Simulation summary

| crystal | space group | case | functional | remark | change in defect formation energy at -1.5% volumetric strain under hydrostatic deformation, charge state -1, Fermi level at the VBM [meV] | change in defect formation energy at +1.5% volumetric strain under hydrostatic deformation, charge state -1, Fermi level at the VBM [meV] | formation energy at -2% (001) biaxial strain relative to the unstrained crystal, charge state -1, Fermi level at the valence band maximum [meV] | formation energy at +2% (001) biaxial strain relative to the unstrained crystal, charge state -1, Fermi level at the valence band maximum [meV] | change in defect formation energy at -1% strain under uniaxial stress along [100], charge state -1, Fermi level at the VBM [meV] | change in defect formation energy at +1% strain under uniaxial stress along [100], charge state -1, Fermi level at the VBM [meV] |
|---|---|---|---|---|---|---|---|---|---|---|
| HfO2 | Pca21 | F on O's site, in its lowest form at each charge | HSE06 | not checked against measurements | 90 | -94 | -102 | -29 | -25 | 13 |